With PBE, we obtain for a (100) film of ZrO2 (about 7 Å thick, with Se for the outermost O) an electron affinity (EA) of 5.19 eV.